Calculated properties

We ran hybrid DFT (HSE06) on CaHfSb2 (R3m) and found that its calculated band gap including spin-orbit coupling is 0.00 eV.
We ran r2SCAN+U on In2NpO6 (P42/mnm) and found that its average QTAIM atomic volume of In is 11.7 Å³, its average QTAIM atomic volume of Np is 14.0 Å³ and its average QTAIM atomic volume of O is 13.9 Å³.
When Sn3S2Br2 (C2/m) is calculated with r2SCAN+rVV10, the formation enthalpy is -0.61 eV atom⁻¹.
When BaCaSr (Fmm2) is calculated with DFT (r2SCAN), the mass density is 2.64 g/cm³.
When AgCuF4 (I4/mcm) is calculated with r2SCAN+U, the interband ε2 at 3 eV is 0.76 and the interband ε2 at 5 eV is 0.37.
When AgBr6EuFr2 (Fm-3m) is calculated with r2SCAN+rVV10, the mean atomic volume is 35.6 Å^3/atom.
When ordered Ta2.5Nb2.5Ir (C2/m) is calculated with DFT (r2SCAN), the 5d-projected electron count per Ta site in the occupied bands is 4.0, the centre of gravity of the occupied Ta 5d states with respect to the Fermi energy is -2.09 eV, the 4d-projected electron count per Nb site in the occupied bands is 4.3, the centre of gravity of the occupied Nb 4d states with respect to the Fermi energy is -2.21 eV, the 5d-projected electron count per Ir site in the occupied bands is 7.8 and the centre of gravity of the occupied Ir 5d states with respect to the Fermi energy is -3.76 eV.
When Sr3As2 (Pnma) is calculated with r2SCAN+rVV10, the bulk modulus B is 39 GPa.
We ran DFT (r2SCAN) on NbFeNiAl (F-43m) and found that its Nb 4d PDOS at EF (states/eV/Nb atom) is 0.31, its Fe 3d PDOS at EF (states/eV/Fe atom) is 0.16, its Ni 3d PDOS at EF (states/eV/Ni atom) is 0.13 and its Al 3p PDOS at EF (states/eV/Al atom) is 0.084.
When F5V (P21) is calculated with r2SCAN+rVV10, the average QTAIM atomic volume of V is 5.9 Å³ and the average QTAIM atomic volume of F is 14.0 Å³.
We ran r2SCAN+rVV10 on C24H30Cl2N6Pd (P-1) and found that its Vzz(Cl) is 18.3 ×10²¹ V/m², its electric field gradient asymmetry η at the chlorine nucleus is 0.23, its Cl NQCC (absolute value) is 36.2 MHz and its maximum chlorine nuclear quadrupole resonance (NQR) frequency is 18.2 MHz.
We ran r2SCAN+rVV10 on Br6CdOs (C2/m) and found that its Vzz(Cd) is 16.6 ×10²¹ V/m² and its electric field gradient asymmetry η at the cadmium nucleus is 0.32.
When CoNb2Pt (P4/mmm) is calculated with DFT (r2SCAN), the mean net atomic charge of Nb from Bader analysis is 0.97 e, the mean net atomic charge of Co from Bader analysis is -0.33 e and the mean net atomic charge of Pt from Bader analysis is -1.61 e.
When In2Ir3Ti2 (R-3m) is calculated with DFT (r2SCAN), the 5p-projected electron count per In site in the occupied bands is 2.2 and the centre of gravity of the occupied In 5p states with respect to the Fermi energy is -3.62 eV.
We ran DFT (r2SCAN) on As3Ca2Pd4Sb (P-4m2) and found that its DOS at the Fermi level is 0.41 per eV per atom.
We ran DFT (r2SCAN) on HfNSc2Zn (P4/mmm) and found that its plasma energy ħω_p is 3.25 eV, its root-mean-square Fermi velocity is 4.27 ×10⁵ m/s, its figure of merit ρ0λ is 20.2 ×10⁻¹⁶ Ω m², its ħω_p,min is 2.92 eV, its maximum plasma energy ħω_p is 3.82 eV and its ρλ product along the best axis is 15.3 ×10⁻¹⁶ Ω m².